Simulation summary

monoclinic HfO$_{2}$ (space group P2$_{1}$/c), Fe-on-Hf substitution, charge 0, spin 2, about C1 symmetry, nucleus: Fe with 6 O at 1.82 to 2.26 Å, part of the defect and with the most spin; DD-PBE0 on HSE06 geometries (remark: the ground state is unsure); net spin on the atom (in its Voronoi cell) 3.717 electrons
4H-SiC (space group P6$_{3}$mc), complex of a F-on-C substitution and a vacant Si site, 4H polytype, charge +1, spin 1, on the hexagonal site of Si and the quasi-cubic site of C, about Cs symmetry, nucleus: Si with 4 C at 1.83 to 1.91 Å, 1.83 Å from the atom with the most spin, mean of 2 alike, the higher in isotropic coupling's size of 2 such; PBEsol on HSE06 geometries; net spin on the atom (in its Voronoi cell) 0.008 electrons
diamond cubic Si, complex of a B substitutional and Fe in an interstitial position, charge +1, spin 2, about Cs symmetry, nucleus: Si with 1 B at 2.10 Å and 3 Si at 2.39 Å, 4.27 Å from the atom with the most spin; DD-PBE0 on HSE06 geometries; net spin on the atom (in its Voronoi cell) 0.027 electrons
zinc-blende SiGe (space group F-43m), interstitial B, an ordered alloy, charge 0, spin 1/2, about Cs symmetry, nucleus: Si with 4 Ge at 2.32 to 2.41 Å, 2.32 Å from the atom with the most spin, mean of 2 alike; HSE06 hybrid DFT (remark: this charge is never the stable one); net spin on the atom (in its Voronoi cell) 0.035 electrons; net s spin on the atom (in its PAW sphere) 0.003 electrons; net p spin on the atom (in its PAW sphere) 0.003 electrons; net d spin on the atom (in its PAW sphere) 0.004 electrons
α-quartz SiO$_{2}$, complex of a Sn-on-Si substitution and a native O interstitial, charge +1, spin 1/2, about C1 symmetry, nucleus: Si with 4 O at 1.60 to 1.62 Å, 4.33 Å from the atom with the most spin; DD-PBE0 on HSE06 geometries; net spin on the atom (in its Voronoi cell) 0.000 electrons
β-Si$_{3}$N$_{4}$, O in an interstitial position, charge +1, spin 1/2, about C1 symmetry, nucleus: Si with 4 N at 1.69 to 1.80 Å, 1.8 Å from the atom with the most spin, the lower in isotropic coupling's size of 2 such; PBEsol on HSE06 geometries; net spin on the atom (in its Voronoi cell) 0.009 electrons
Ge-I, complex of a vacancy and O in an interstitial position, at the measured lattice, charge -1, spin 1/2, about Cs symmetry, nucleus: Ge with 3 Ge at 2.46 to 2.55 Å, with the most spin; PBEsol on HSE06 geometries (remark: probably depends on the cell's size; sensitive to the k-mesh); net spin on the atom (in its Voronoi cell) 0.122 electrons
anatase TiO2 (space group I41/amd), Fe on Ti's site, charge +1, spin 3/2, about D2d symmetry, nucleus: Fe with 6 O at 1.85 to 1.86 Å, part of the defect and with the most spin; PBEsol on HSE06 geometries (remark: a lower, rearranged state exists); net spin on the atom (in its Voronoi cell) 2.280 electrons
sapphire (Al$_{2}$O$_{3}$), Fe-on-Al substitution, charge -1, spin 2, about C1 symmetry, nucleus: Fe with 6 O at 1.95 to 2.16 Å, part of the defect and with the most spin; r²SCAN on HSE06 geometries; net spin on the atom (in its Voronoi cell) 3.609 electrons
Si2N2O (space group Cmc21), Ti on Si's site, charge -1, spin 1/2, about C1 symmetry, nucleus: Si with 1 O at 1.64 Å and 3 N at 1.67 to 1.74 Å, 3.09 Å from the atom with the most spin; r²SCAN on HSE06 geometries; net spin on the atom (in its Voronoi cell) 0.011 electrons